formula	space group	method	remark	result	experiment
Fe2La2Ge2N	#12	r2SCAN	-	critical temperature for antiferromagnetic order 203 K; mean-field transition temperature T_MF 862 K; width of the magnon spectrum 268 meV; maximum magnon velocity 89 km s⁻¹	-
NaMnSb (sodium manganese antimonide)	#129	r2SCAN	-	critical temperature for antiferromagnetic order 261 K; mean-field transition temperature T_MF 814 K; width of the magnon spectrum 94 meV; maximum magnon velocity 26 km s⁻¹	Néel temperature 380 K (PbFCl type)
intermetallic TiCoPdGa	#216	r2SCAN	-	critical temperature for antiferromagnetic order 59 K; mean-field transition temperature T_MF 106 K; Weiss constant θ -49 K; width of the magnon spectrum 53 meV; maximum magnon velocity 8.9 km s⁻¹; slowest magnon speed 4.9 km s⁻¹	-
GdLiOSe	#129	r2SCAN	-	critical temperature for antiferromagnetic order 2.3 K	-
Mg3MnO4 (magnesium manganese oxide)	#139	r2SCAN	-	critical temperature for antiferromagnetic order 106 K; width of the magnon spectrum 26 meV	-
RbCrVS3 (rubidium chromium vanadium sulfide)	#11	r2SCAN	-	critical temperature for antiferromagnetic order 306 K; mean-field transition temperature T_MF 822 K	-
VSn2	I4/mcm	r2SCAN	-	critical temperature for antiferromagnetic order 1230 K; mean-field transition temperature T_MF 1680 K; Weiss constant θ -374 K; width of the magnon spectrum 450 meV; maximum magnon velocity 110 km s⁻¹	-
LuRu3O9 (lutetium ruthenium oxide)	#11	r2SCAN	-	critical temperature for antiferromagnetic order 240 K	-
Mn2WGe (manganese tungsten germanide)	#139	r2SCAN	-	critical temperature for antiferromagnetic order 675 K; mean-field transition temperature T_MF 869 K; Weiss constant θ 440 K; width of the magnon spectrum 215 meV; maximum magnon velocity 29 km s⁻¹	-
MgCo4P2	P42/mnm	r2SCAN	-	critical temperature for antiferromagnetic order 152 K; mean-field transition temperature T_MF 258 K; Weiss constant θ 11 K	-
Cu2Br13 (copper bromide)	#2	r²SCAN+rVV10	-	critical temperature for antiferromagnetic order 3.8 K	-
SrRuO3 (strontium ruthenium oxide)	#194	r2SCAN	-	critical temperature for antiferromagnetic order 293 K; maximum magnon velocity 23 km s⁻¹; slowest magnon speed 17 km s⁻¹	-
Sr3Mn2ZrO9 (strontium manganese zirconium oxide)	#164	r2SCAN	-	critical temperature for antiferromagnetic order 98 K; mean-field transition temperature T_MF 184 K; width of the magnon spectrum 28 meV; slowest magnon speed 9.2 km s⁻¹	-
intermetallic CrRuIr2	#25	r2SCAN	-	critical temperature for antiferromagnetic order 865 K; mean-field transition temperature T_MF 1190 K; Weiss constant θ -625 K; width of the magnon spectrum 592 meV; maximum magnon velocity 190 km s⁻¹; slowest magnon speed 140 km s⁻¹	-
LiBiCu2O4 (lithium bismuth copper oxide)	#129	r2SCAN	-	critical temperature for antiferromagnetic order 50 K; mean-field transition temperature T_MF 98 K; width of the magnon spectrum 112 meV; maximum magnon velocity 55 km s⁻¹; slowest magnon speed 24 km s⁻¹	-
MgFeRuP2 (magnesium iron ruthenium phosphide)	#119	r2SCAN	The state that began with all its spins parallel has lost its moments, and lies 21 meV per spin above this order in r2SCAN, which is far less than parallel spins do in the model. So its spins don't follow the model, and none of these values can be relied on	critical temperature for antiferromagnetic order 152 K; mean-field transition temperature T_MF 255 K; width of the magnon spectrum 185 meV; maximum magnon velocity 110 km s⁻¹	-